Calculated properties

CaC2-type barium peroxide
functional: DFT (r2SCAN)
Frohlich binding (hole): 323 meV
Frohlich binding (electron): 137 meV

AgCuZnSiTe4 (I-4)
functional: r²SCAN+rVV10 and r²SCAN
strongest infrared line: 321 cm-1
strongest infrared line's intensity: 493 km/mol
total infrared intensity: 1117 km/mol
highest polar longitudinal frequency: 351 cm-1

Sr₂CaV₂O₈ (R-3m, No. 166), electron carriers
functional: r²SCAN + spin-orbit coupling
highest power factor over relaxation time (300 K): 15 ×10¹⁰ W/(m K² s)
highest power factor over relaxation time (600 K): 20 ×10¹⁰ W/(m K² s)
highest power factor over relaxation time (900 K): 21 ×10¹⁰ W/(m K² s)

lithium guanidinate (P2₁/c, No. 14)
functional: r²SCAN+rVV10
rms displacement at 298 K (Li, a): 0.130 Å
rms displacement at 298 K (Li, b): 0.130 Å
rms displacement at 298 K (Li, c): 0.124 Å
rms displacement at 298 K (C, a): 0.105 Å
rms displacement at 298 K (C, b): 0.109 Å
rms displacement at 298 K (C, c): 0.098 Å

K₂CdSn (Cmcm, No. 63)
functional: DFT (r2SCAN)
rms displacement along one axis at 0 K (K): 0.074 Å
rms displacement along one axis at 0 K (Cd): 0.052 Å
rms displacement along one axis at 0 K (Sn): 0.048 Å

Cu₄ZrTe₄ (I-42m, No. 121), temp. 600 K
functional: r²SCAN+rVV10
frequency below which heat is carried in 100 nm grains (50%): 40 cm-1
frequency below which heat is carried in 100 nm grains (90%): 73 cm-1

kalsilite (KAlSiO4) (P63)
functional: DFT (r2SCAN)
remark: without LO-TO splitting
top optical phonon: 1118 cm-1

SnGe3Se4 (Pm)
functional: r²SCAN+rVV10 and r²SCAN
elastic constant (C46): 1.8 GPa